DFT results

| crystal | space group | system | method | result |
|---|---|---|---|---|
| monoclinic Ta₄VC₅ | C2/m, No. 12 | at 3 gigapascals | DFT (r2SCAN) | longest distance from V to its first shell of neighbours 2.191 Å; change in volume -0.926 % |
| monoclinic V₂SeS | C2/m, No. 12 | -0.75% [010] uniaxial strain | DFT-PBEsol | longest distance from V to its first shell of neighbours 2.741 Å; mean transverse strain 0.180 % |